Simulation summary

With scalar-relativistic Hartree-Fock, we obtain for the germanium–lutetium neutral-atom pair in isolation (lowest-energy electronic solution found, vs. two non-interacting atoms) (remark: not checked against measurements) a pair potential V(r) at r = 1.4 Å of 31.96 eV, a pair potential V(r) at r = 1.5 Å of 21.35 eV, a pair potential V(r) at r = 1.6 Å of 14.35 eV, a pair potential V(r) at r = 1.8 Å of 6.452 eV, a pair potential V(r) at r = 2 Å of 2.735 eV and a pair potential V(r) at r = 2.2 Å of 0.138 eV.
With scalar-relativistic MP2, we obtain for the titanium–cadmium neutral-atom pair in isolation (lowest-energy electronic solution found, vs. two non-interacting atoms) (remark: not checked against measurements) a pair potential V(r) at r = 1.3 Å of 41.62 eV, a pair potential V(r) at r = 1.4 Å of 28.74 eV, a pair potential V(r) at r = 1.5 Å of 19.87 eV, a pair potential V(r) at r = 1.6 Å of 13.84 eV, a pair potential V(r) at r = 1.8 Å of 6.743 eV and a pair potential V(r) at r = 2 Å of 3.238 eV.
Calculations on the germanium–rubidium neutral-atom pair in isolation (lowest-energy electronic solution found, vs. two non-interacting atoms) with scalar-relativistic CCSD(T) (remark: not checked against measurements) yield a pair potential V(r) at r = 0.4 Å of 3610.1 eV, a pair potential V(r) at r = 0.45 Å of 2573.8 eV, a pair potential V(r) at r = 0.5 Å of 1887.5 eV, a pair potential V(r) at r = 0.6 Å of 1074.7 eV, a pair potential V(r) at r = 0.7 Å of 596.1 eV and a pair potential V(r) at r = 0.8 Å of 352.5 eV.
Calculations on an isolated pair of neutral C and N atoms (lowest electronic state found, relative to the separate atoms) with scalar-relativistic r²SCAN (remark: not checked against measurements) yield a pair potential V(r) at r = 0.25 Å of 660.4 eV, a pair potential V(r) at r = 0.3 Å of 444.2 eV, a pair potential V(r) at r = 0.35 Å of 314.8 eV, a pair potential V(r) at r = 0.4 Å of 232.7 eV, a pair potential V(r) at r = 0.45 Å of 175.2 eV and a pair potential V(r) at r = 0.5 Å of 130.0 eV.
Calculations on an isolated pair of neutral S and Os atoms (lowest electronic state found, relative to the separate atoms) with scalar-relativistic LDA (remark: not checked against measurements) yield a pair potential V(r) at r = 0.7 Å of 540.4 eV, a pair potential V(r) at r = 0.8 Å of 326.4 eV and a pair potential V(r) at r = 0.9 Å of 197.9 eV.
With scalar-relativistic CCSD(T), we obtain for an isolated pair of neutral Na and Ar atoms (lowest electronic state found, relative to the separate atoms) (remark: not checked against measurements) a pair potential V(r) at r = 0.9 Å of 80.41 eV, a pair potential V(r) at r = 1 Å of 57.51 eV, a pair potential V(r) at r = 1.1 Å of 42.05 eV, a pair potential V(r) at r = 1.2 Å of 30.49 eV, a pair potential V(r) at r = 1.3 Å of 21.61 eV and a pair potential V(r) at r = 1.4 Å of 15.03 eV.
Calculations on an isolated pair of neutral Ge and Ba atoms (lowest electronic state found, relative to the separate atoms) with scalar-relativistic PBE0 (remark: not checked against measurements) yield a pair potential V(r) at r = 0.7 Å of 846.4 eV, a pair potential V(r) at r = 0.8 Å of 511.4 eV, a pair potential V(r) at r = 0.9 Å of 316.2 eV, a pair potential V(r) at r = 1 Å of 203.7 eV, a pair potential V(r) at r = 1.1 Å of 135.8 eV and a pair potential V(r) at r = 1.2 Å of 92.11 eV.
Calculations on an isolated pair of neutral Ti and Tl atoms (lowest electronic state found, relative to the separate atoms) with scalar-relativistic PBE0 (remark: not checked against measurements; lacks spin-orbit coupling, which matters here) yield a pair potential V(r) at r = 1 Å of 180.5 eV, a pair potential V(r) at r = 1.1 Å of 119.1 eV, a pair potential V(r) at r = 1.2 Å of 79.85 eV, a pair potential V(r) at r = 1.3 Å of 53.95 eV, a pair potential V(r) at r = 1.4 Å of 36.67 eV and a pair potential V(r) at r = 1.5 Å of 25.00 eV.
With scalar-relativistic PBE0, we obtain for the copper–cadmium neutral-atom pair in isolation (lowest-energy electronic solution found, vs. two non-interacting atoms) (remark: not checked against measurements) a pair potential V(r) at r = 2.2 Å of -0.138 eV and a pair potential V(r) at r = 2.4 Å of -0.499 eV.
With scalar-relativistic Hartree-Fock, we obtain for an isolated pair of neutral He and Rb atoms (lowest electronic state found, relative to the separate atoms) (remark: not checked against measurements) a pair potential V(r) at r = 0.07 Å of 8900.2 eV, a pair potential V(r) at r = 0.1 Å of 5218.1 eV, a pair potential V(r) at r = 0.125 Å of 3631.3 eV, a pair potential V(r) at r = 0.15 Å of 2636.9 eV, a pair potential V(r) at r = 0.2 Å of 1518.3 eV and a pair potential V(r) at r = 0.25 Å of 962.1 eV.
With scalar-relativistic Hartree-Fock, we obtain for an isolated pair of neutral Ne and Hf atoms (lowest electronic state found, relative to the separate atoms) (remark: not checked against measurements) a pair potential V(r) at r = 0.6 Å of 573.2 eV and a pair potential V(r) at r = 0.7 Å of 324.8 eV.
Calculations on an isolated pair of neutral N and Ba atoms (lowest electronic state found, relative to the separate atoms) with scalar-relativistic ωB97M-V (remark: not checked against measurements) yield a pair potential V(r) at r = 1.8 Å of -2.093 eV.
With scalar-relativistic CCSD(T), we obtain for the beryllium–zirconium neutral-atom pair in isolation (lowest-energy electronic solution found, vs. two non-interacting atoms) (remark: not checked against measurements) a pair potential V(r) at r = 0.8 Å of 87.58 eV, a pair potential V(r) at r = 0.9 Å of 55.34 eV, a pair potential V(r) at r = 1 Å of 34.80 eV, a pair potential V(r) at r = 1.1 Å of 21.97 eV, a pair potential V(r) at r = 1.2 Å of 14.09 eV and a pair potential V(r) at r = 1.3 Å of 9.302 eV.
Calculations on the argon–tungsten neutral-atom pair in isolation (lowest-energy electronic solution found, vs. two non-interacting atoms) with scalar-relativistic MP2 (remark: not checked against measurements) yield a pair potential V(r) at r = 0.4 Å of 3562.7 eV, a pair potential V(r) at r = 0.45 Å of 2501.3 eV, a pair potential V(r) at r = 0.5 Å of 1792.3 eV, a pair potential V(r) at r = 0.6 Å of 987.9 eV, a pair potential V(r) at r = 0.7 Å of 584.9 eV and a pair potential V(r) at r = 0.8 Å of 356.0 eV.
Calculations on the silver–lead neutral-atom pair in isolation (lowest-energy electronic solution found, vs. two non-interacting atoms) with scalar-relativistic LDA (remark: not checked against measurements; lacks spin-orbit coupling, which matters here) yield a pair potential V(r) at r = 1.2 Å of 136.4 eV, a pair potential V(r) at r = 1.3 Å of 88.07 eV, a pair potential V(r) at r = 1.4 Å of 56.36 eV, a pair potential V(r) at r = 1.5 Å of 35.83 eV, a pair potential V(r) at r = 1.6 Å of 22.27 eV and a pair potential V(r) at r = 1.8 Å of 7.488 eV.
Calculations on the silicon–bromine neutral-atom pair in isolation (lowest-energy electronic solution found, vs. two non-interacting atoms) with scalar-relativistic ωB97M-V (remark: not checked against measurements) yield a pair potential V(r) at r = 0.5 Å of 1007.5 eV, a pair potential V(r) at r = 0.6 Å of 571.6 eV, a pair potential V(r) at r = 0.7 Å of 334.4 eV, a pair potential V(r) at r = 0.8 Å of 208.7 eV, a pair potential V(r) at r = 0.9 Å of 137.0 eV and a pair potential V(r) at r = 1 Å of 92.31 eV.
With scalar-relativistic LDA, we obtain for an isolated pair of neutral H and Ge atoms (lowest electronic state found, relative to the separate atoms) (remark: not checked against measurements) a pair potential V(r) at r = 1.2 Å of -1.391 eV and a pair potential V(r) at r = 1.3 Å of -2.403 eV.
Calculations on the nitrogen–oxygen neutral-atom pair in isolation (lowest-energy electronic solution found, vs. two non-interacting atoms) with scalar-relativistic ωB97M-V (remark: not checked against measurements) yield a pair potential V(r) at r = 0.6 Å of 68.27 eV, a pair potential V(r) at r = 0.7 Å of 29.00 eV, a pair potential V(r) at r = 0.8 Å of 9.349 eV, a pair potential V(r) at r = 0.9 Å of -0.675 eV and a pair potential V(r) at r = 1 Å of -5.130 eV.
Calculations on the molybdenum–rhenium neutral-atom pair in isolation (lowest-energy electronic solution found, vs. two non-interacting atoms) with scalar-relativistic PBE0 (remark: not checked against measurements) yield a pair potential V(r) at r = 0.35 Å of 10522.5 eV, a pair potential V(r) at r = 0.4 Å of 7211.5 eV, a pair potential V(r) at r = 0.45 Å of 5036.2 eV, a pair potential V(r) at r = 0.5 Å of 3546.3 eV, a pair potential V(r) at r = 0.6 Å of 1885.3 eV and a pair potential V(r) at r = 0.7 Å of 1077.6 eV.
Calculations on the scandium–iron neutral-atom pair in isolation (lowest-energy electronic solution found, vs. two non-interacting atoms) with scalar-relativistic PBE0 (remark: not checked against measurements) yield a pair potential V(r) at r = 1.1 Å of 29.75 eV, a pair potential V(r) at r = 1.2 Å of 16.01 eV, a pair potential V(r) at r = 1.3 Å of 7.970 eV, a pair potential V(r) at r = 1.4 Å of 3.596 eV, a pair potential V(r) at r = 1.5 Å of 1.487 eV and a pair potential V(r) at r = 1.6 Å of 0.137 eV.
Calculations on the cadmium–rhenium neutral-atom pair in isolation (lowest-energy electronic solution found, vs. two non-interacting atoms) with scalar-relativistic LDA (remark: not checked against measurements) yield a pair potential V(r) at r = 0.9 Å of 426.8 eV and a pair potential V(r) at r = 1 Å of 264.1 eV.
With scalar-relativistic PBE0, we obtain for the argon–rubidium neutral-atom pair in isolation (lowest-energy electronic solution found, vs. two non-interacting atoms) (remark: not checked against measurements) a pair potential V(r) at r = 0.2 Å of 12071.7 eV, a pair potential V(r) at r = 0.25 Å of 7383.4 eV, a pair potential V(r) at r = 0.3 Å of 4822.1 eV, a pair potential V(r) at r = 0.35 Å of 3340.0 eV, a pair potential V(r) at r = 0.4 Å of 2414.0 eV and a pair potential V(r) at r = 0.45 Å of 1741.7 eV.
With scalar-relativistic MP2, we obtain for an isolated pair of neutral Be and Os atoms (lowest electronic state found, relative to the separate atoms) (remark: not checked against measurements; lacks spin-orbit coupling, which matters here) a pair potential V(r) at r = 0.7 Å of 157.0 eV, a pair potential V(r) at r = 0.8 Å of 93.31 eV, a pair potential V(r) at r = 0.9 Å of 56.08 eV, a pair potential V(r) at r = 1 Å of 34.39 eV, a pair potential V(r) at r = 1.1 Å of 21.46 eV and a pair potential V(r) at r = 1.2 Å of 13.21 eV.
Calculations on the arsenic–platinum neutral-atom pair in isolation (lowest-energy electronic solution found, vs. two non-interacting atoms) with scalar-relativistic Hartree-Fock (remark: not checked against measurements) yield a pair potential V(r) at r = 0.8 Å of 535.3 eV, a pair potential V(r) at r = 0.9 Å of 331.1 eV and a pair potential V(r) at r = 1 Å of 208.1 eV.